Simulation summary

| Formula | Symmetry | Functional | Remark | Bulk modulus [GPa] |
|---|---|---|---|---|
| Cs2InBiIBr5 | P1 | r²SCAN | doubtful | 15 |
| MgHfF6 | R-3 | revPBE0+SOC | - | 71 |
| SrCo3AlGa | P63/mmc | PBEsol | - | 114 |
| Rb2SrCdAs2 | P-4m2 | PBEsol | - | 24 |
| MgGd3O | Pm-3m | PBEsol | not the ground state | 68 |
| Pt2CuZn5 | I4/mmm | PBEsol | - | 160 |
| Ta4As3P5 | P1 | PBEsol | - | 164 |
| MnRuPtAl | F-43m | PBEsol | - | 222 |
| CaAuZn3 | I4mm | PET-OMAD-S (machine-learned potential) | - | 68 |
| CuNi2InSb | P3m1 | PBEsol | - | 131 |
| BaAgSn3 | I4mm | PBEsol | - | 52 |
| Ca4Pd | Pm-3m | HISS | - | 24 |
| B2NP | I-42d | GFN1-xTB (tight binding) | - | 243 |
| BaAu2SiS3Se | P1 | PBEsol | - | 35 |
| Mo2PtAg | Pmm2 | EAM (force field) | - | 139 |
| BaTiTa2O8 | C2/m | SevenNet-l3i5+D3(BJ) (machine-learned potential) | - | 38 |
| AgInAu2Sn2 | R3m | PBEsol | - | 82 |
| KPS | P21/m | SevenNet-0 (machine-learned potential) | - | 17 |
| HfAuAl | F-43m | PBEsol | - | 135 |
| NaInTe2 | P-4m2 | PET-MAD-S 1.6 (machine-learned potential) | - | 25 |
| ZnHgS2 | I-42d | CAM-B3LYP | - | 70 |
| Ni2Sn | Fd-3m | SevenNet-0 (machine-learned potential) | - | 163 |
| MgZnGa6 | P4/mmm | PBEsol | - | 61 |
| GaAlTe3 | Cc | PBEsol | - | 27 |
| MoSiC2 | R3m | PBEsol | - | 223 |
| Ca6HfSe7S | I4mm | MACE-MPA-0 (machine-learned potential) | - | 43 |
| Sr2TeBr2 | R-3m | rev-vdW-DF2 | - | 18 |
| Mg2Ir3Zn3 | Amm2 | PBEsol | - | 158 |
| SrGaN | P4/nmm | PBEsol | - | 68 |
| RbNaTe | P4/nmm | PBEsol | - | 17 |
| Sc4Ir3 | R-3m | PBEsol | - | 139 |
| CaMg5P4 | P-3m1 | PBEsol | - | 62 |